Compound, Symmetry, Functional, Electronic density of states near the Fermi level (within about 0.4 eV) [states/eV per atom], Shear modulus (VRH average) [GPa], Hill-averaged Young's modulus [GPa], Poisson's ratio from the Hill-averaged bulk and shear moduli, v_L (polycrystal) [km/s], Transverse elastic wave velocity in the polycrystal [km/s]
Ca3Zn11, Immm, DFT-PBEsol, 0.381, 32.54, 83.59, 0.284, 4.372, 2.400